First-principles data

one Al atom on suspended single-layer 1H-WSe₂ with a vacancy cluster of one W plus three nearest-neighbour Se atoms, cut from the top face by r²SCAN+rVV10 (remark: this method missed its lab check) -> E_bind at the most favourable binding site, free-atom reference, positive when bound 4.34 eV, transition-state energy relative to the isolated atom, for passage through the sheet -2.61 eV, adsorption energy at the most stable site relative to bulk Al, negative if more stable than the bulk -0.61 eV, formation energy of the pass-through transition state, referenced to bulk Al 1.12 eV, most favorable site energy, adatom on the perfect sheet as reference -3.39 eV, relative energy of the pass-through transition state (zero: adatom on pristine sheet) -1.66 eV
YPd₅Al₂ [#139], at the r2SCAN equilibrium geometry by DFT (PBEsol) -> mean Fermi velocity v_F 6.67 ×10⁵ m/s
Mo (110), bare, reaction Mo(PhEt)2 → Mo(PhEt)* + PhEt* (Mo(PhEt)2 = bis(ethylbenzene)molybdenum) at a full inhibitor layer of 3-hexyne (bound by hexyne → C6H9* + ½ H2; 3.3 per nm²), surface cell area 1.54 nm², p = 10 Pa by transition-state theory on optB88-vdW//r²SCAN+rVV10 (remark: not checked against measurements; a structure isn't fully relaxed; a surface atom is drawn up, over an unknown barrier; from a constrained structure, not a true saddle; its electronic state is in doubt; the final products' energy is unknown; the inhibitors move aside, over an unknown barrier; with estimated vibrations) -> log₁₀ of the net reaction rate per surface site (s⁻¹) at 150 °C, side reactions ignored -92.9, log₁₀ of the net reaction rate per surface site (s⁻¹) at 250 °C, side reactions ignored -75.4, log₁₀ of the net reaction rate per surface site (s⁻¹) at 350 °C, side reactions ignored -63.4
a-Al₂O₃ with an OH site density of 7.2 sites/nm², H2 adsorbed on a full inhibitor layer of iodoethane (bound by EtI + H* → C2H5* + HI; 4.5 per nm²), surface cell area 1.11 nm² by r²SCAN+rVV10 (remark: one patch of a glass that a learned potential made; the slab has a lower form) -> shortest adsorbate–surface H–O distance (H of the adsorbate, O of the surface) 2.67 Å, adsorbate net charge from Bader analysis 0.00 e
two-atom system of uncharged H and Ir in free space, lowest electronic state found, classical scattering, repulsive part of the potential, vs. center-of-mass energy by scalar-relativistic ωB97M-V (remark: not checked against measurements) -> σ_m at 100 eV 1.17 Å², σ_m at 300 eV 0.591 Å², σ_m at 1000 eV 0.231 Å², σ_m at 3000 eV 0.0854 Å²
slab of Pca2_1 Hf₀.₅Zr₀.₅O₂(001) in contact on both sides with the (001) surface of short-circuited rhodium electrodes, 8 cation planes thick, ordered alloy, fcc Rh strained to fit the film, abrupt single-domain model, polarization counted from cubic fluorite, at the interface that the polarization points toward by r²SCAN+rVV10 (remark: not checked against measurements; the electrode is strained by up to 6.2%; an electrode reconstructed) -> interfacial separation (outermost film cations to first electrode plane) 2.38 Å, corrugation of the electrode plane nearest the film 0.09 Å, areal Bader charge density of the nearer half of the electrode -1.99 e/nm², avg. Bader charge, outermost film O -1.20 e, maximum protrusion of film oxygen beyond the film's outermost cations 0.29 Å
monoclinic gallium oxide, Hf_Ga, octahedrally coordinated Ga site, q = +1, defect density 1e20 cm⁻³, without phonon-carrier scattering by HSE06 (partly with r²SCAN force constants) + T-matrix and Boltzmann transport (remark: the same calculation in r2SCAN missed its lab check on dopants that give free carriers; the longest shear waves are probably too slow) -> average defect scattering rate of 1 THz phonons from mass contrast alone 0.23 ns⁻¹
Cu(111) with no preadsorbed species, band of the skeletal bend at CH bonded to two C (mixed with the skeletal bend at CH bonded to two C and Cu; skeletal bend at C bonded to two C and N; the highest in wavenumber of 5 such; one mode per cell) at the reacting site after the step aniline → NHPh* + H* (aniline dissociates at a bond to H), 0.9 nm² surface cell by rev-vdW-DF2 (remark: not checked against measurements; the product may have lower forms) -> I_IR per cell (E ⊥ surface) 0.1 km/mol
aqueous half-reaction [Co(C4H4O6)(H2O)4]⁺ + e⁻ ⇌ [Co(C4H4O6)(H2O)3] + H2O, ligand, in any protonation state: L-tartrate by ωB97M-V/SMD//B3LYP-D4 with 12 explicit outer waters (remark: the method's mean absolute error on like measurements is 0.19 V) -> standard potential E° vs. SHE 1.51 V
B-tantalum pentoxide, Cl_O, Wyckoff 4e, CN = 2 (Ta), ⟨d⟩ = 1.91 Å, μ = μ(pure element) for each species by rev-vdW-DF2 with HSE06 band edges (remark: not converged with the cell's size; not checked against measurements) -> ΔH_f (E_F = E_VBM + E_g/2) 1.97 eV, q minimizing the formation energy E_f(q) at E_F = E_g/2 above the VBM 1 e
gaseous C2H5Br⁻, doublet, in loosely held pieces, anion of: bromoethane by ωB97X-D3(BJ) -> net atomic charge of bromine in the Hirshfeld scheme -0.86 e, Hirshfeld N_α − N_β for the Br atom 0.00
the gas-phase reaction CdEt2 → CdHEt + C2H4 by transition-state theory on PBE0-D3(BJ) (remark: not checked against measurements) -> decadic logarithm of k∞ in s⁻¹ at a temperature of 200 °C -10.2, decadic logarithm of k∞ in s⁻¹ at a temperature of 300 °C -6.2, decadic logarithm of k∞ in s⁻¹ at a temperature of 400 °C -3.3
non-crystalline SiOCN with 11 atom % H (represented by Si₄₀O₄₀N₁₈C₁₀H₁₄), one CO2 molecule by transition-state theory on PBE0-D3(BJ) on r²SCAN+rVV10 geometries (remark: not checked against measurements; the glass is a bond-switching model; for the intact gas, which may also react with the glass; uncertain by an order of magnitude or more; a real film may be far more permeable) -> 5-cell median of log₁₀ permeability at 200 °C in the dilute limit, with permeability in mol·m/(m²·s·Pa) -23.5, 5-cell median of log₁₀ permeability at 400 °C in the dilute limit, with permeability in mol·m/(m²·s·Pa) -21.1
cubic diamond (carbon), migration of the iron interstitial, path: the lowest for long-range travel, charge 0 by hybrid DFT (HSE06) -> barrier height for migration 0.69 eV
LiLaSn₂ [#63], r2SCAN-relaxed structure, c < a < b by PBEsol + Boltzmann transport with a constant mean free path (remark: the same calculation in r2SCAN missed its lab check; so anisotropic that a polycrystal's value can lie far from the mean) -> normal Hall coefficient at 295 K (low field along a, negative for n-type conduction) -23.6 ×10⁻¹⁰ m³/C, weak-field ordinary Hall coefficient at 295 K with the magnetic field along the b axis 2.14 ×10⁻¹⁰ m³/C, ordinary Hall coefficient R_0 in the low-field limit (T = 295 K, H ∥ c, negative for electrons) -19.2 ×10⁻¹⁰ m³/C, 295 K ordinary Hall coeff. (low field, avg. over directions, − for electrons, + for holes) -13.5 ×10⁻¹⁰ m³/C
P21/c monoclinic phase of ZrO₂ with Y dopants on 3.12% of cation sites and Ta co-dopants on 3.12%, stress-free, Zr₃₀YTaO₆₄ SQS supercell, one configuration by hybrid DFT (HSE06) (remark: not checked against measurements) -> mean high-frequency relative permittivity 4.51
Ru (0001), bare, bis(ethylcyclopentadienyl)ruthenium adsorbed on a full inhibitor layer of hexamethyldisilazane (bound by SiMe3(NHSiMe3) → Si2C6H18N* + ½ H2; 1.9 per nm²), surface cell area 1.57 nm², p = 10 Pa by transition-state theory on rev-vdW-DF2//r²SCAN+rVV10 (remark: not checked against measurements; with estimated vibrations) -> log10(equilibrium coverage) of the molecularly adsorbed species at 250 °C, as a fraction of sites and with reactions neglected -9.2
antipolar orthorhombic (Pbca) HfO2 with Sr on 3.12% of the cation sites and compensating vacancies on 1.56% of the O sites, clamped to the polar phase's (001) plane at +3% biaxial strain, in its own lowest orientation, one quasi-random Hf31SrO63 cell by DFT-LDA (remark: not checked against measurements) -> relative energy (polar Pca2_1 film = 0) -41.9 meV per formula unit
AuAl₂ (purple plague) [#225], v_Au by RPBE (remark: the same calculation in r2SCAN missed its lab check on diffusion in compounds) -> barrier height for migration 1.49 eV, activation enthalpy of diffusion, ΔH_f + ΔH_m, at stoichiometry and 300 °C 3.33 eV
gas-phase dissociative electron attachment e⁻ + RhCp(C2Me2)(CO) → Rh(C2Me2)(CO) + Cp⁻, C2Me2: 2-butyne by ωB97M-V//ωB97X-D3(BJ) (remark: not checked against measurements) -> thermodynamic threshold energy at 0 K 1.58 eV
Si dangling bond (backed by three C) with added F near the interface of nitrided SiO2 on the polar faces of 4H-SiC, 0.7 Å into the 4H-SiC from interface 1, the Si face, (0001), of 4H-SiC against nitrided SiO2 by DFT (r2SCAN) (remark: one site in one model; the site was built around H, so may be tight; a lower structure may be missing; not checked against measurements) -> passivation energy (negative if exothermic) relative to molecular F₂, for E_F at the 4H-SiC mid-gap -5.73 eV, passivation reaction energy (negative if exothermic) from HF, releasing 1/2 H2 (Fermi level at mid-gap of 4H-SiC) -2.92 eV
amorphous In-Ga-Zn oxide (In:Ga:Zn = 1:1:4), Zn atom (bonded to 4 O; 3.97 Å from the defect) at an O vacancy holding two H (charge +2; as one H on metal and a hydroxyl; the missing O was bonded to 4 Zn; nearest metals Zn at 2.0 Å, Zn at 2.3 Å, Zn at 2.3 Å, Zn at 2.3 Å and Zn at 3.5 Å) by LAK on r²SCAN geometries (remark: such values missed their lab check; a learned potential made the glass) -> ⁶⁷Zn NMR quadrupolar coupling parameter C_Q -16.2 MHz
H⁻ formation from gaseous SiHFClI by electron-induced ion-pair dissociation, leaving SiFClI⁺ by CCSD(T)//ωB97X-D3(BJ) (remark: not checked against measurements) -> thermodynamic threshold energy at 0 K 10.95 eV
amorphous In-Ga-Zn oxide (In:Ga:Zn = 1:1:2), In atom (bonded to 5 O; 3.33 Å from the defect) at interstitial H (charge -1; as a hydroxyl; nearest metals In at 2.5 Å, In at 2.6 Å, Zn at 2.6 Å, Zn at 2.8 Å and In at 2.9 Å) by HSE06 on r²SCAN geometries (remark: such values missed their lab check, which had only other elements; a learned potential made the glass; metals trap two of the electrons, and in HSE06 such forms are almost never as stable as charge +1) -> ¹¹⁵In C_Q -233 MHz